{"compound": "HfNi3Zn2", "space_group": "P-3m1", "system": "(10-10) surface, 3.6 Å film", "method": "r²SCAN", "surface formation energy [J/m^2]": 1.95}
{"compound": "AgIrMoW", "space_group": "Pmm2", "system": "(010) surface plane, 20.2 Å thick", "method": "MACE-MPA-0 (machine-learned potential)", "surface formation energy [J/m^2]": 1.86}
{"compound": "SrCO3", "space_group": "P21/m", "system": "(010) surface plane, 7.6 Å thick", "method": "HSE06", "surface formation energy [J/m^2]": 0.70}
{"compound": "NbGeAs", "space_group": "P4/nmm", "system": "(100) surface, 5.3 Å film", "method": "PET-OMat-S (machine-learned potential)", "surface formation energy [J/m^2]": 1.50}
{"compound": "Ag4Lu", "space_group": "I4/m", "system": "(101) surface plane, 10.5 Å thick", "method": "r²SCAN", "surface formation energy [J/m^2]": 1.37}
{"compound": "TaMg2N3", "space_group": "C2/c", "system": "(110) surface plane, 9.9 Å thick", "method": "HSEsol", "remark": "doubtful: it includes the strain energy of another functional's geometry", "surface formation energy [J/m^2]": 1.60}
{"compound": "AgLa2F8", "space_group": "C2/m", "system": "(010) surface plane, 5.6 Å thick", "method": "r²SCAN", "surface formation energy [J/m^2]": 0.48}
{"compound": "Ni5Rh4", "space_group": "I4/mmm", "system": "(100) surface plane, 15.5 Å thick", "method": "HSE06", "remark": "doubtful: it includes the strain energy of another functional's geometry", "surface formation energy [J/m^2]": 1.78}
{"compound": "CdGaSbSe", "space_group": "R3m", "system": "(11-20) surface, 10.8 Å film", "method": "r²SCAN", "surface formation energy [J/m^2]": 0.43}
{"compound": "LiTlHgTe2", "space_group": "C2/m", "system": "(110) surface, 8.6 Å film", "method": "HSE06", "surface formation energy [J/m^2]": 0.22}
{"compound": "Al2In3PAs4", "space_group": "Imm2", "system": "(100) surface plane, 4.1 Å thick", "method": "LDA", "remark": "doubtful: it includes the strain energy of another functional's geometry", "surface formation energy [J/m^2]": 0.64}
{"compound": "GaZnAgS3", "space_group": "Cm", "system": "(010) surface plane, 9.5 Å thick", "method": "SevenNet-0 (machine-learned potential)", "surface formation energy [J/m^2]": 0.31}
{"compound": "SrO3", "space_group": "Aea2", "system": "(100) surface, 11.7 Å film", "method": "r2SCAN+D3(BJ)", "surface formation energy [J/m^2]": 0.66}
{"compound": "CuCo", "space_group": "P4/nmm", "system": "(100) surface plane, 5.4 Å thick", "method": "PBEsol", "surface formation energy [J/m^2]": 2.33}
{"compound": "TaNO", "space_group": "I41md", "system": "(110) surface plane, 9.7 Å thick", "method": "WC", "remark": "doubtful: it includes the strain energy of another functional's geometry", "surface formation energy [J/m^2]": 1.84}
{"compound": "Al2SiS", "space_group": "I-42d", "system": "(110) surface, 11.7 Å film", "method": "r²SCAN", "surface formation energy [J/m^2]": 0.83}
{"compound": "LaNbMnGe2", "space_group": "I-4m2", "system": "(100) surface, 4.0 Å film", "method": "PET-OMat-S (machine-learned potential)", "surface formation energy [J/m^2]": 1.41}
{"compound": "Au2Ca2Ba", "space_group": "Cmc21", "system": "(010) surface plane, 14.6 Å thick", "method": "r2SCAN+SOC", "remark": "doubtful: it includes the strain energy of another functional's geometry", "surface formation energy [J/m^2]": 0.57}
{"compound": "In3SbTe2", "space_group": "Immm", "system": "(100) surface plane, 8.6 Å thick", "method": "r²SCAN", "surface formation energy [J/m^2]": 0.36}
{"compound": "NiZrSi", "space_group": "P4/nmm", "system": "(001) surface plane, 19.0 Å thick", "method": "r²SCAN", "surface formation energy [J/m^2]": 1.78}
{"compound": "ZrHf2SiC4", "space_group": "P3m1", "system": "(11-20) surface plane, 3.5 Å thick", "method": "HSE06", "surface formation energy [J/m^2]": 1.59}
{"compound": "AlCdCuS3", "space_group": "Cm", "system": "(010) surface plane, 3.8 Å thick", "method": "HSE06", "surface formation energy [J/m^2]": 0.36}
{"compound": "CrZrTaC3", "space_group": "Imm2", "system": "(010) surface, 4.5 Å film", "method": "r²SCAN", "surface formation energy [J/m^2]": 1.62}
{"compound": "CuAl2", "space_group": "P21/m", "system": "(010) surface plane, 8.4 Å thick", "method": "HSE06", "remark": "doubtful: it includes the strain energy of another functional's geometry", "surface formation energy [J/m^2]": 0.98}